Calculated properties

According to r2SCAN, Ir3Pb2Se2 (R-3m) has a theoretical density of 13.21 g/cc, an a of 5.813 Å and an average nearest-neighbor distance at the 2-coordinate Ir site of 2.442 Å.

According to PBE, Tl3TaSe4 (I-43m) has a theoretical density of 7.026 g/cc, a mean nearest-neighbor separation of 2.746 Å, an a of 8.065 Å and an average nearest-neighbor distance at the 4-coordinate Ta site of 2.418 Å.